formula & method & remark & entropy of activation at 298 K and 1 bar for a single step [J/(mol K)] \\
\hline
gas-phase reaction BH2N(C(CH3)(NCH3))(CH3) → CH3NC(CH3)NCH2 + BH3 & PBE0-D3(BJ) & the same calculation in ωB97M-V missed its lab check on main-group barriers; the saddle lies below the separated products & -16 \\